First-principles data

PBEsol run on Ge2Hf2NbTa in Immm, (1 0 0) slab, 7.6 Å thin film finished: density of states within about 0.2 eV of the Fermi energy = 1.108 states/eV per atom
r2SCAN run on AsBaBiCu in P4/nmm, (1 0 0) slab, 8.7 Å thin film finished: density of states within about 0.2 eV of the Fermi energy = 0.354 states/eV per atom
TM run on AuNiSn6 in R-3, (10-10) slab, 5.5 Å thin film (remark: doubtful) finished: density of states within about 0.2 eV of the Fermi energy = 0.519 states/eV per atom
r2SCAN run on Ga5SnTi4 in P4/m, (1 1 0) slab, 4.5 Å thin film finished: density of states within about 0.2 eV of the Fermi energy = 1.051 states/eV per atom
PBEsol run on CoNi3Si4 in Pmc21, (010) surface, 11.3 Å film finished: density of states within about 0.2 eV of the Fermi energy = 0.425 states/eV per atom
PBEsol run on AgHfZn in P-6m2, (11-20) slab, 11.3 Å thin film finished: density of states within about 0.2 eV of the Fermi energy = 0.855 states/eV per atom
HSE12s run on La2Pd6Al in P-3m1, (10-10) surface, 14.9 Å film finished: density of states within about 0.2 eV of the Fermi energy = 0.328 states/eV per atom
PBEsol run on CoMo4Nb5 in P4/mmm, (1 1 0) slab, 4.5 Å thin film (remark: doubtful) finished: density of states within about 0.2 eV of the Fermi energy = 1.377 states/eV per atom
r2SCAN run on PdTa5 in P4/mmm, (1 1 0) slab, 9.3 Å thin film finished: density of states within about 0.2 eV of the Fermi energy = 0.989 states/eV per atom
PBEsol run on Ag3Pt2 in R-3m, (10-11) slab, 7.2 Å thin film finished: density of states within about 0.2 eV of the Fermi energy = 0.533 states/eV per atom
HSEsol+SOC run on CuSn4 in P4/nbm, (1 0 0) slab, 12.6 Å thin film (remark: doubtful: the cells may differ in a second way, such as a distortion that only some of them made, so their differences needn't come from the stated change) finished: density of states within about 0.2 eV of the Fermi energy = 0.358 states/eV per atom
LDA run on Pt2NiAl4 in R-3m, (10-10) surface, 3.6 Å film finished: density of states within about 0.2 eV of the Fermi energy = 0.541 states/eV per atom